Simulation summary

Co2NiGa3 in No. 123, -1.5% biaxial strain parallel to (001) / DFT (PBEsol) / V/N 11.7 Å³/atom
Mo5W4Al in P4/mmm, on the lattice of Ta5W4Al / DFT (PBEsol) / K0 193 GPa
C3H6O in No. 14 / DD-r2SCANH / calculated band gap 8.08 eV
Sr3Fe2O4Br2 in No. 139, at the lattice parameters of Sr3Fe2O4Cl2 / DFT (PBEsol) / density of electronic states g(E) within roughly 0.4 eV on either side of the Fermi level 0.380 states/eV per atom / spin polarisation near the Fermi level -68.60 % / maximum local spin moment 2.826 μ_B
ScZrP2 in No. 166 / DFT (r2SCAN) / V/N 18.6 Å³/atom
WMoS2Se2 in No. 187 / r2SCAN+D3(BJ) / E_form -0.82 eV/atom
ZrNbMo2Si2 in Pmn21 / DFT (r2SCAN) / E_form -0.65 eV/atom
CaRh2Sn7 in No. 139 / r2SCAN+rVV10 / V/N 23.0 Å³/atom
BaPdMnGa in No. 160 / DFT (PBEsol) / density of electronic states g(E) within roughly 0.2 eV on either side of the Fermi level 0.795 states/eV per atom / ⟨vF⟩ 2.444 10⁵ m/s / spin polarisation near the Fermi level -40.36 % / G_VRH 23.15 GPa / Young's modulus E in the Hill approximation 60.31 GPa / elastic modulus C11 127.8 GPa
CrPt6Au in No. 123, FM / mBEEF (remark: doubtful: it includes the strain energy of another functional's geometry) / E_form -0.15 eV/atom
AgTeS2 in No. 31, 3 GPa / vdW-DF-C09 / density of electronic states g(E) within roughly 0.2 eV on either side of the Fermi level 0.240 states/eV per atom
zirconium monogermanide in No. 62, -0.75% biaxial strain parallel to (001) / DFT (r2SCAN) / largest Ge–ligand distance in the first coordination shell 3.040 Å / ε⊥ (normal to the (001) plane) 0.424 %
Sr2BiI in No. 74 / SevenNet-0 (machine-learned potential) / E_form -1.23 eV/atom
Ti3VRu4 in No. 123 / DFT (PBEsol) / density of electronic states g(E) within roughly 0.2 eV on either side of the Fermi level 0.580 states/eV per atom
Ba3In2Bi4 in No. 12 / DFT (r2SCAN) / density of electronic states g(E) within roughly 0.2 eV on either side of the Fermi level 0.151 states/eV per atom
LaYPt4Ni6 in No. 71, alternating spin-up and spin-down (010) planes / DFT (r2SCAN) / calculated band gap 0.00 eV